## α-cristobalite SiO2(101) with 4.9 single silanols per nm², band of the antisymmetric N-C stretch of CH3 bonded to N (the higher in wavenumber of 2 such; one mode per cell) at the reacting site after the step O-H* + SiMe2(NMe2)2 → O-SiMe(NMe2)2* + CH4, 1.6 nm² cell
DFT-PBEsol results
remark: not checked against measurements; the product may have lower forms
infrared intensity (per cell, field normal to the surface): 15 km/mol